DFT results

Calculations on Pd on Dy's site in Dy2O3 (Ia-3) (on the 8a site with 6 O neighbours at a mean 2.28 Å) with HSE yield a d_min(Pd–O), q = +3 of 1.95 Å, a Δr(Pd) from the lattice site, q = +3 of 0.04 Å, a d_min(Pd–O), q = +1 of 2.04 Å, a Δr(Pd) from the lattice site, q = +1 of 0.00 Å, a d_min(Pd–O), q = 0 of 2.09 Å and a Δr(Pd) from the lattice site, q = 0 of 0.00 Å.